{"compound": "IrSnS4", "space_group": "C2/m", "method": "r2SCAN+SOC", "N(E) within ~0.2 eV of EF [states/eV per atom]": 0.713}
{"compound": "orthorhombic Rh3W", "space_group": "No. 59", "system": "(001) face, 9.5 Å film", "method": "HSE06", "N(E) within ~0.2 eV of EF [states/eV per atom]": 0.654}
{"compound": "trigonal Nb10Ge7", "space_group": "No. 162", "system": "(10-11) face, 8.4 Å film", "method": "HSE12s", "N(E) within ~0.2 eV of EF [states/eV per atom]": 0.372}
{"compound": "rhombohedral ZrScPSe", "space_group": "No. 160", "method": "v2-sregTM", "N(E) within ~0.2 eV of EF [states/eV per atom]": 0.294, "average Fermi velocity [10⁵ m/s]": 3.164}
{"compound": "cubic AlY", "space_group": "No. 221", "system": "(110) face, 7.6 Å film", "method": "r²SCAN", "N(E) within ~0.2 eV of EF [states/eV per atom]": 0.950}
{"compound": "tetragonal In2Rh", "space_group": "No. 140", "system": "(101) face, 4.3 Å film", "method": "PBEsol", "remark": "doubtful: the cells may differ in a second way, such as a distortion that only some of them made, so their differences needn't come from the stated change", "N(E) within ~0.2 eV of EF [states/eV per atom]": 0.513}
{"compound": "In3Se4", "space_group": "C2/m", "method": "SCAN+rVV10", "N(E) within ~0.2 eV of EF [states/eV per atom]": 0.179}
{"compound": "orthorhombic CuNiYLa", "space_group": "No. 38", "method": "r2SCAN+rVV10", "N(E) within ~0.2 eV of EF [states/eV per atom]": 0.799}
{"compound": "BaY3Ru", "space_group": "P63/mmc", "method": "PBEsol", "N(E) within ~0.2 eV of EF [states/eV per atom]": 0.922, "modulus of rigidity (Hill average) [GPa]": 21.77, "VRH-averaged elastic modulus E [GPa]": 52.99, "elastic stiffness c11 [GPa]": 59.96, "elastic stiffness c12 [GPa]": 19.03, "elastic stiffness c13 [GPa]": 13.15}
{"compound": "monoclinic ordered Sn0.5Ge0.5", "space_group": "No. 12", "method": "PBEsol+SOC", "N(E) within ~0.2 eV of EF [states/eV per atom]": 0.434}
{"compound": "AgPdF4", "system": "(100) thin film, about 11 Å thick ({110} on the underlying tetragonal axes), with Br for the outermost F", "method": "r²SCAN", "N(E) within ~0.2 eV of EF [states/eV per atom]": 0.413}
{"compound": "monoclinic Ni8PtCo4", "space_group": "No. 12", "system": "(100) face, 7.8 Å film", "method": "HSE06", "N(E) within ~0.2 eV of EF [states/eV per atom]": 0.201, "spin polarization near EF [%]": 10.94, "largest local spin magnetic moment μ_spin [μ_B]": 2.282}
{"compound": "tetragonal SnGe2", "space_group": "No. 141", "method": "N12", "N(E) within ~0.2 eV of EF [states/eV per atom]": 0.077}
{"compound": "tetragonal Ti2Sc2Ge2N", "space_group": "No. 139", "method": "r²SCAN", "N(E) within ~0.2 eV of EF [states/eV per atom]": 0.766}
{"compound": "AlGaSc", "system": "(001) thin film, about 8 Å thick (on the ordered crystal's own axes), with Ge for the outermost Ga", "method": "PBEsol", "remark": "doubtful", "N(E) within ~0.2 eV of EF [states/eV per atom]": 0.674}
{"compound": "tetragonal AuRh2Zr2", "space_group": "No. 127", "system": "(100) face, 7.3 Å film", "method": "r²SCAN", "remark": "doubtful: the cells may differ in a second way, such as a distortion that only some of them made, so their differences needn't come from the stated change", "N(E) within ~0.2 eV of EF [states/eV per atom]": 0.693}
{"compound": "orthorhombic NiRuSi", "space_group": "No. 62", "system": "(100) face, 8.2 Å film", "method": "v2-sregTM", "N(E) within ~0.2 eV of EF [states/eV per atom]": 1.032}
{"compound": "hexagonal RhIrMg4Ge2", "space_group": "No. 187", "system": "(11-20) face, 8.5 Å film", "method": "r²SCAN", "remark": "doubtful", "N(E) within ~0.2 eV of EF [states/eV per atom]": 0.371}
{"compound": "orthorhombic In3Ir", "space_group": "No. 62", "system": "(110) face, 13.9 Å film", "method": "r2SCAN+SOC", "N(E) within ~0.2 eV of EF [states/eV per atom]": 0.365}
{"compound": "tetragonal NiRu3Y4", "space_group": "No. 139", "system": "(100) face, 4.7 Å film", "method": "PBEsol", "N(E) within ~0.2 eV of EF [states/eV per atom]": 1.030}
{"compound": "tetragonal Mn2ErGe2", "space_group": "No. 139", "experimental value": "ordered moment 7.7 μB (for Er)", "method": "r²SCAN", "N(E) within ~0.2 eV of EF [states/eV per atom]": 1.440, "spin polarization near EF [%]": -79.39, "largest local spin magnetic moment μ_spin [μ_B]": 3.741}
{"compound": "tetragonal Os2GdSi2", "space_group": "No. 139", "method": "PBEsol", "N(E) within ~0.2 eV of EF [states/eV per atom]": 0.605, "spin polarization near EF [%]": -11.94, "largest local spin magnetic moment μ_spin [μ_B]": 7.006}
{"compound": "TiF", "space_group": "R-3m", "system": "sheet, 1 layer", "method": "HISS", "N(E) within ~0.2 eV of EF [states/eV per atom]": 0.249}
{"compound": "PdSn4", "space_group": "P4/nbm", "system": "(100) surface, 12.9 Å film", "method": "LDA", "N(E) within ~0.2 eV of EF [states/eV per atom]": 0.532}
{"compound": "tetragonal ZnMg5", "space_group": "No. 123", "system": "(110) face, 6.7 Å film", "method": "r²SCAN", "N(E) within ~0.2 eV of EF [states/eV per atom]": 0.472}
{"compound": "rhombohedral GaZr2N", "space_group": "No. 160", "system": "(11-20) face, 4.8 Å film", "method": "LDA", "N(E) within ~0.2 eV of EF [states/eV per atom]": 0.658}
{"compound": "Mo3Ti", "system": "(010) thin film, about 9 Å thick ({110} on the underlying cubic axes), with Al for the outermost Ti", "method": "r²SCAN", "N(E) within ~0.2 eV of EF [states/eV per atom]": 0.687}
{"compound": "monoclinic VNbC", "space_group": "No. 12", "system": "(010) face, 9.0 Å film", "method": "HSE06", "N(E) within ~0.2 eV of EF [states/eV per atom]": 0.420}
{"compound": "tetragonal Pt4RhTa5", "space_group": "No. 123", "method": "BLYP", "N(E) within ~0.2 eV of EF [states/eV per atom]": 0.659}
{"compound": "tetragonal YGeS", "space_group": "No. 139", "method": "r²SCAN", "N(E) within ~0.2 eV of EF [states/eV per atom]": 0.319}
{"compound": "orthorhombic ordered LaGa0.5Al2.5", "space_group": "No. 38", "system": "(010) face, 16.5 Å film", "method": "HSEsol+SOC", "remark": "doubtful", "N(E) within ~0.2 eV of EF [states/eV per atom]": 0.389}
{"compound": "tetragonal NbRuO4", "space_group": "No. 113", "system": "(100) face, 9.6 Å film", "method": "PBEsol", "N(E) within ~0.2 eV of EF [states/eV per atom]": 0.401}